Computed values

- gas-phase reaction Hf(NMe2)3(NEt2) → Hf(NHEt)(NMe2)3 + C2H4: transition-state theory on r²SCAN-D4//PBE0-D3(BJ) (remark: not checked against measurements) log10[k∞(200 °C)/s⁻¹] -16.3, log10[k∞(300 °C)/s⁻¹] -11.1, log10[k∞(400 °C)/s⁻¹] -7.5
- gas-phase reaction AlH2Br → AlH + HBr: transition-state theory on ωB97M(2)//PBE0-D3(BJ) (remark: not checked against measurements) log10[k∞(200 °C)/s⁻¹] -18.4, log10[k∞(300 °C)/s⁻¹] -12.7, log10[k∞(400 °C)/s⁻¹] -8.7
- gas-phase reaction Ge(NiPr2)4 → Ge(NHiPr)(NiPr2)3 + propene: transition-state theory on PBE0-D3(BJ) (remark: not checked against measurements) log10[k∞(200 °C)/s⁻¹] -15.9, log10[k∞(300 °C)/s⁻¹] -10.9, log10[k∞(400 °C)/s⁻¹] -7.3
- gas-phase reaction SiF3(O2CH) → SiHF3 + CO2: transition-state theory on CCSD(T)//PBE0-D3(BJ) (remark: not checked against measurements) log10[k∞(200 °C)/s⁻¹] -14.3, log10[k∞(300 °C)/s⁻¹] -9.6, log10[k∞(400 °C)/s⁻¹] -6.2
- gas-phase reaction InH2(nPr) → InH + C3H8: transition-state theory on ωB97M(2)//PBE0-D3(BJ) (remark: not checked against measurements) log10[k∞(200 °C)/s⁻¹] -11.6, log10[k∞(300 °C)/s⁻¹] -7.3, log10[k∞(400 °C)/s⁻¹] -4.3
- gas-phase reaction S(OiPr)2 → S(OH)(OiPr) + propene: transition-state theory on PBE0-D3(BJ) (remark: not checked against measurements) log10[k∞(200 °C)/s⁻¹] -9.3, log10[k∞(300 °C)/s⁻¹] -5.2, log10[k∞(400 °C)/s⁻¹] -2.3
- gas-phase reaction InH2(OEt) → InH + EtOH: transition-state theory on ωB97M(2)//PBE0-D3(BJ) (remark: not checked against measurements) log10[k∞(200 °C)/s⁻¹] -7.5, log10[k∞(300 °C)/s⁻¹] -3.9, log10[k∞(400 °C)/s⁻¹] -1.3
- the gas-phase reaction TeH(tBu) → TeH2 + Me2C=CH2: transition-state theory on CCSD(T)//PBE0-D3(BJ) (remark: not checked against measurements; a large T1 diagnostic) log10[k∞(200 °C)/s⁻¹] -6.6, log10[k∞(300 °C)/s⁻¹] -2.9, log10[k∞(400 °C)/s⁻¹] -0.4
- gas-phase reaction Sn(OMe)4 → SnH(OMe)3 + HCHO: transition-state theory on r²SCAN-D4//PBE0-D3(BJ) (remark: not checked against measurements) log10[k∞(200 °C)/s⁻¹] -8.3, log10[k∞(300 °C)/s⁻¹] -4.5, log10[k∞(400 °C)/s⁻¹] -1.9
- gas-phase reaction BCl2(NEt2) → BHCl2 + EtN=CHMe: transition-state theory on r²SCAN-D4//PBE0-D3(BJ) (remark: not checked against measurements) log10[k∞(200 °C)/s⁻¹] -12.8, log10[k∞(300 °C)/s⁻¹] -8.2, log10[k∞(400 °C)/s⁻¹] -4.9
- gas-phase reaction Se(NiPr2)2 → Se(NHiPr)(NiPr2) + propene: transition-state theory on PBE0-D3(BJ) (remark: not checked against measurements) log10[k∞(200 °C)/s⁻¹] -15.9, log10[k∞(300 °C)/s⁻¹] -10.8, log10[k∞(400 °C)/s⁻¹] -7.2
- gas-phase reaction BH2(OtBu) → BH2(OH) + Me2C=CH2: transition-state theory on ωB97M-V//PBE0-D3(BJ) (remark: not checked against measurements) log10[k∞(200 °C)/s⁻¹] -11.5, log10[k∞(300 °C)/s⁻¹] -7.0, log10[k∞(400 °C)/s⁻¹] -3.8
- gas-phase reaction Si(NHiPr)(OMe)3 → SiH(OMe)3 + HN=CMe2: transition-state theory on CCSD(T)//PBE0-D3(BJ) (remark: not checked against measurements) log10[k∞(200 °C)/s⁻¹] -22.0, log10[k∞(300 °C)/s⁻¹] -15.9, log10[k∞(400 °C)/s⁻¹] -11.6
- gas-phase reaction AlMe2(NEt2) → AlMe2(NHEt) + C2H4: transition-state theory on CCSD(T)//PBE0-D3(BJ) (remark: not checked against measurements) log10[k∞(200 °C)/s⁻¹] -19.1, log10[k∞(300 °C)/s⁻¹] -13.4, log10[k∞(400 °C)/s⁻¹] -9.3
- gas-phase reaction Ag(OEt) → AgH + MeCHO: transition-state theory on PBE0-D3(BJ) (remark: not checked against measurements) log10[k∞(200 °C)/s⁻¹] 1.2, log10[k∞(300 °C)/s⁻¹] 3.4, log10[k∞(400 °C)/s⁻¹] 4.9
- gas-phase reaction Si(nBu)(NMe2)3 → SiH(NMe2)3 + C4H8, C4H8: 1-butene: transition-state theory on ωB97M(2)//PBE0-D3(BJ) (remark: not checked against measurements) log10[k∞(200 °C)/s⁻¹] -25.5, log10[k∞(300 °C)/s⁻¹] -18.8, log10[k∞(400 °C)/s⁻¹] -14.1
- gas-phase reaction Ta(nPr)F4 → TaHF4 + propene: transition-state theory on ωB97M-V//PBE0-D3(BJ) (remark: not checked against measurements; the saddle lies below the separated products) log10[k∞(200 °C)/s⁻¹] -1.4, log10[k∞(300 °C)/s⁻¹] 1.1, log10[k∞(400 °C)/s⁻¹] 2.9
- gas-phase reaction ZnMe(NMe2) → ZnHMe + MeN=CH2: transition-state theory on PBE0-D3(BJ) (remark: not checked against measurements) log10[k∞(200 °C)/s⁻¹] -6.0, log10[k∞(300 °C)/s⁻¹] -2.5, log10[k∞(400 °C)/s⁻¹] -0.1
- gas-phase reaction Sn(tBu)(NMe2)3 → SnH(NMe2)3 + Me2C=CH2: transition-state theory on r²SCAN-D4//PBE0-D3(BJ) (remark: not checked against measurements) log10[k∞(200 °C)/s⁻¹] -17.9, log10[k∞(300 °C)/s⁻¹] -12.4, log10[k∞(400 °C)/s⁻¹] -8.5
- gas-phase reaction Zn(OMe)2 → ZnH(OMe) + HCHO: transition-state theory on r²SCAN-D4//PBE0-D3(BJ) (remark: not checked against measurements) log10[k∞(200 °C)/s⁻¹] -3.3, log10[k∞(300 °C)/s⁻¹] -0.4, log10[k∞(400 °C)/s⁻¹] 1.6
- gas-phase reaction Zr(NMe2)3(NiPr2) → Zr(NHiPr)(NMe2)3 + propene: transition-state theory on PBE0-D3(BJ) (remark: not checked against measurements) log10[k∞(200 °C)/s⁻¹] -17.1, log10[k∞(300 °C)/s⁻¹] -11.8, log10[k∞(400 °C)/s⁻¹] -8.1
- gas-phase reaction SbH2(OMe) → SbH + MeOH: transition-state theory on CCSD(T)//PBE0-D3(BJ) (remark: not checked against measurements; the products need a change of spin) log10[k∞(200 °C)/s⁻¹] -7.9, log10[k∞(300 °C)/s⁻¹] -4.1, log10[k∞(400 °C)/s⁻¹] -1.5
- gas-phase reaction SiMe3(NHEt) → SiHMe3 + HN=CHMe: transition-state theory on PBE0-D3(BJ) (remark: not checked against measurements) log10[k∞(200 °C)/s⁻¹] -22.9, log10[k∞(300 °C)/s⁻¹] -16.7, log10[k∞(400 °C)/s⁻¹] -12.3
- gas-phase reaction RuHF4 → RuF3 + HF: transition-state theory on ωB97M(2)//PBE0-D3(BJ) (remark: not checked against measurements; a lower saddle may have been missed) log10[k∞(200 °C)/s⁻¹] 6.4, log10[k∞(300 °C)/s⁻¹] 7.7, log10[k∞(400 °C)/s⁻¹] 8.6